Calculated properties

Formula & Symmetry & Method & Reflectance (450 nm) [%] & Reflectance (550 nm) [%] & Reflectance (633 nm) [%] & Reflectance (650 nm) [%] \\
\hline
Zr₁₀Ga₆C & P3̄1m & r²SCAN & 44 & 47 & 52 & 52 \\
Ba₂Ag₃Zn₂ & Cmcm & r²SCAN & 56 & 66 & 66 & 66 \\
HfFeC & P-62m & r²SCAN & 44 & 44 & 45 & 45 \\
BaAgIn2 & R3m & r²SCAN & 48 & 43 & 50 & 49 \\
Ca₂PtGe₃ & P6/mmm & r²SCAN & 45 & 46 & 39 & 38 \\
TiVAl2 & I4/mmm & r²SCAN & 54 & 53 & 52 & 53 \\
CrGa₄ & Im3̄m & r²SCAN & 48 & 53 & 47 & 47 \\
Y₂PdAu & P2₁/m & r²SCAN & 43 & 48 & 55 & 58 \\
SrPdAgSn₂ & I4̄m2 & r²SCAN & 50 & 39 & 50 & 53 \\
Mo15Se19 & R-3c & r²SCAN & 38 & 39 & 36 & 36 \\
BaTl₂ & P6₃/mmc & r²SCAN & 54 & 63 & 68 & 68 \\
TiV₂P & Cmcm & r²SCAN & 52 & 54 & 54 & 55 \\